DFT results

formula; case; functional; remark; result
InP(110) slab, initially bare, with Cl surface coverage of 4.1 atoms per square nanometre; removal of one surface atom as InCl3(g), 1.47 nm² surface cell; rev-vdW-DF2//r2SCAN+rVV10; "not checked against measurements; a rebuilt layer, which a real surface needn't reach; an upper bound"; minimum removal energy over the sites sampled, any ligands coming from the surface 3.65 eV
the gas-phase dissociative ionization e⁻ + IrH(CO)3 → Ir(CO)3 + H⁺ + 2 e⁻; -; ωB97M-V//ωB97X-D3(BJ); not checked against measurements; thermochemical threshold at 0 K 16.86 eV
a shorted capacitor of wurtzite Al0.67Sc0.33N (0001) between Al(111) electrodes; 8 cation planes thick, ordered alloy with zigzag chains of the rarer cation, fcc Al strained to fit the film, abrupt single-domain model, with 1/3 N added for each outermost cation at its top interface, polarized toward the top interface; RPBE on r2SCAN+rVV10 geometries; "not checked against measurements; an electrode reconstructed; an electrode reconstructed in the reference capacitor; includes any change in the interface's reconstruction"; nitrogen addition energy measured from the stoichiometric interface, with an uncorrected N₂ reference at 0 K -1.68 eV per N added
TiO₂ (rutile phase, 8-f.u. supercell, 5 Ti replaced with Hf); 1 SQS, σij = 0, SG Imm2, ideal rutile axes, a ≤ b; PBEsol; the same calculation in PBEsol on the r2SCAN+rVV10 structure missed its lab check; "ε∞ along a 5.29; optical dielectric constant along the b axis 5.29; c-axis electronic dielectric constant 6.15"